First-principles data

formula; symmetry; case; method; remark; result
H-passivated Ge(001)-(2×1); -; reaction H* + H* → H2(g) (recombinative desorption) at the two atoms of one dimer (Ge-H and Si-H), periodic surface cell, 2.56 nm²; rev-vdW-DF2//r2SCAN+rVV10; "not checked against measurements; other bonds change too; the surface rearranged as it relaxed"; "reaction energy to the separated products 1.36 eV; ΔE(ads. products), pre-desorption reaction energy 1.30 eV; ΔE_des of the gaseous product 0.06 eV"
GaNiHf; P-62m; structure optimized with r2SCAN; PBEsol + Boltzmann transport with a constant mean free path; "the same calculation in r2SCAN missed its lab check; may not be converged; so anisotropic that a polycrystal's value can lie far from the mean; numerically unsure, as it hardly conducts in one direction"; apparent carrier concentration from the magnitude of the mean Hall coefficient at 295 K 0.388 ×10²² cm⁻³
AlN(0001) with 3/4 ML NH₂ and 1/4 ML NH₃ on the top-layer Al atoms; -; reaction N-H* + MoO2(acac)2 → N-MoO2(acac)* + Hacac (MoO2(acac)2 = bis(acetylacetonato)dioxomolybdenum), simulation cell cross-section 1.00 nm²; ωB97M-V//r2SCAN+rVV10; "not checked against measurements; other bonds change too; the polar slab has an unscreened field"; reaction energy from the separated reactants to the separated products 0.02 eV
bare (10-10) face of ruthenium; -; butanethiol adsorbed, 0.92 nm² supercell, gas pressure 10 Pa; transition-state theory on optB88-vdW//r2SCAN+rVV10; "not checked against measurements; its electronic state is in doubt; r2SCAN+rVV10's magnetism here may be an artefact"; log10 of the equilibrium fractional coverage of the molecular (non-dissociated) precursor state at 250 °C, ignoring its reactions 0.0